crystal, space group, theory, ΔEf [eV atom⁻¹]
LiGe2P3, Cm, DFT (LDA), -0.07